First-principles data

CoC14N2H18O5 [Pm] by r2SCAN+rVV10 -> lattice constant a 6.110 Å, lattice constant b 7.057 Å, lattice constant c 10.54 Å, β of the conventional cell 95.66 °
Nb3S4 [No. 176], K-for-Nb substitution, 1 in 12 by DFT-r2SCAN -> lattice constant a 9.668 Å, lattice constant c 3.453 Å, mean distance from the doped site to its 8 nearest neighbours 3.012 Å, change in volume per atom 6.904 %
HfAuCu4 [No. 216], Nb-for-Hf substitution, 1 in 4 by DFT-r2SCAN -> lattice constant a 6.872 Å, mean distance from the doped site to its 16 nearest neighbours 2.868 Å, change in volume per atom -0.744 %
MgZnGa [No. 187] by DFT-r2SCAN -> lattice constant a 4.308 Å, lattice constant c 3.250 Å
InP, Ti-for-In substitution, 1 in 16 by DFT-r2SCAN -> lattice constant a 5.892 Å, mean distance from the doped site to its 4 nearest neighbours 2.449 Å, change in volume per atom -0.753 %
Cr3Si [No. 223], In-for-Si substitution, 1 in 8 by DFT-r2SCAN -> lattice constant a 4.509 Å, mean distance from the doped site to its 12 nearest neighbours 2.617 Å, change in volume per atom 2.491 %
NiSi [No. 59], Al-for-Si substitution, 6.25% Al by DFT-r2SCAN -> lattice constant a 2.919 Å, lattice constant b 3.310 Å, lattice constant c 4.693 Å, mean distance from the doped site to its 6 nearest neighbours 2.416 Å, change in volume per atom 0.288 %
Pd6SnBi2 [No. 8], Ga-for-Sn substitution, 1 in 4 by DFT-r2SCAN -> lattice constant a 5.708 Å, lattice constant b 5.708 Å, lattice constant c 10.96 Å, mean distance from the doped site to its 12 nearest neighbours 2.785 Å, change in volume per atom -0.824 %
FeSeO [No. 14] by DFT-PBEsol -> lattice constant a 5.289 Å, lattice constant b 5.153 Å, lattice constant c 5.302 Å, density 7.177 g/cm³, mean distance to the nearest neighbour 1.993 Å, β of the conventional cell 105.0 °
Ga4TeSe3 [No. 31] by rVV10 -> lattice constant a 3.932 Å, lattice constant b 16.40 Å, lattice constant c 6.788 Å
Pd2MnTe4 [I41/amd], Se substituting for Te, 1 in 16 by DFT-PBEsol -> lattice constant a 7.799 Å, lattice constant c 11.02 Å, mean distance from the doped site to its 4 nearest neighbours 2.536 Å, change in volume per atom -1.189 %
ZrCo2Al [No. 225] by DFT-PBEsol -> lattice constant a 5.997 Å, density 7.271 g/cm³, mean distance to the nearest neighbour 2.597 Å, shortest distance between two atoms 2.597 Å [experiment: a = 6.082 Å (298 K)]
TiFePt14 [P4/mmm] by DFT-r2SCAN -> lattice constant a 5.518 Å, lattice constant c 7.926 Å
La2Sn5 [No. 10] by DFT-PBEsol -> lattice constant a 4.642 Å, lattice constant b 4.695 Å, lattice constant c 17.54 Å
Mn [I-43m] by DFT-r2SCAN (remark: doubtful) -> lattice constant a 9.402 Å [experiment: a = 8.914 Å (α, complex cubic (58 atoms))]
BeHg3Te4 [No. 38] by DFT-r2SCAN -> lattice constant a 4.475 Å, lattice constant b 8.974 Å, lattice constant c 12.76 Å, density 7.266 g/cm³, mean distance to the nearest neighbour 2.658 Å, mean distance from Te to its 4 nearest neighbours 2.758 Å
Sr2RuGa6 [No. 147], Sn-for-Ga substitution, 1 in 18 by DFT-r2SCAN -> lattice constant a 6.054 Å, lattice constant c 5.864 Å, mean distance from the doped site to its 3 nearest neighbours 2.778 Å, change in volume per atom 2.016 %
D03 Fe3Ga, Hg-for-Ga substitution, 12.5% Hg by DFT-PBEsol -> lattice constant a 5.703 Å, mean distance from the doped site to its 8 nearest neighbours 2.556 Å, change in volume per atom 2.002 %
In4Ga3AlN8 [No. 35], Si-for-In substitution (site 3 of 3), 1 in 8 by DFT-r2SCAN -> lattice constant a 6.616 Å, lattice constant b 6.624 Å, lattice constant c 9.412 Å, mean distance from the doped site to its 4 nearest neighbours 1.807 Å, change in volume per atom -2.471 %
Li5PS4Cl2 [No. 38] by DFT-PBEsol -> lattice constant a 7.166 Å, lattice constant b 10.30 Å, lattice constant c 5.945 Å
Fe11Si5 [Pm-3m], Au substituting for Si (site 2 of 3), 1 in 10 by DFT-r2SCAN (remark: doubtful: the cells may be in different spin or electronic states, so their differences needn't come from the stated change) -> lattice constant a 5.656 Å, mean distance from the doped site to its 8 nearest neighbours 2.581 Å, change in volume per atom 6.606 %
behoite (BeH2O2), P-for-O substitution (site 2 of 2), 1 in 16 by DFT-HSE06 -> lattice constant a 4.845 Å, lattice constant b 4.671 Å, lattice constant c 7.223 Å, mean distance from the doped site to its nearest neighbour 1.406 Å, change in volume per atom 11.25 %
CsRbAuP [Ama2] by DFT-r2SCAN -> lattice constant a 6.596 Å, lattice constant b 7.627 Å, lattice constant c 10.63 Å, density 5.545 g/cm³, mean distance to the nearest neighbour 2.977 Å, shortest distance between two atoms 2.401 Å
CdSiPAs [No. 24], Bi-for-As substitution, 10% Bi by DFT-HSE06 -> lattice constant a 5.779 Å, lattice constant b 5.883 Å, lattice constant c 10.79 Å, mean distance from the doped site to its 4 nearest neighbours 2.703 Å, change in volume per atom 1.626 %
Ba8Sr6Ir [No. 148] by DFT-r2SCAN -> lattice constant a 11.80 Å, lattice constant c 21.84 Å
Sr2ZnIn2 [C2/m], Ga substituting for Zn, 1 in 6 by DFT-r2SCAN -> lattice constant a 11.93 Å, lattice constant b 4.796 Å, lattice constant c 12.01 Å, mean distance from the doped site to its 4 nearest neighbours 2.876 Å, change in volume per atom -0.078 %
Sr2Pd4As3 [No. 119] by DFT-r2SCAN -> lattice constant a 4.325 Å, lattice constant c 20.04 Å
La2Ir3CoSi4 [P-4m2] by DFT-r2SCAN -> lattice constant a 4.086 Å, lattice constant c 10.37 Å
Sc3Pd2Ag [P4/mmm] by DFT-r2SCAN -> lattice constant a 3.325 Å, lattice constant c 10.10 Å, density 6.776 g/cm³, mean distance to the nearest neighbour 2.876 Å, mean distance from Ag to its 8 nearest neighbours 2.954 Å
CrMnIrSi [No. 216] by DFT-r2SCAN -> lattice constant a 6.045 Å
MoMnNi14 [No. 123] by DFT-r2SCAN -> lattice constant a 4.990 Å, lattice constant c 7.055 Å
Ni3Cu [C2/m], Cd substituting for Cu, 1 in 9 by DFT-r2SCAN -> lattice constant a 4.315 Å, lattice constant b 2.487 Å, lattice constant c 8.273 Å, mean distance from the doped site to its 12 nearest neighbours 2.566 Å, change in volume per atom 2.041 %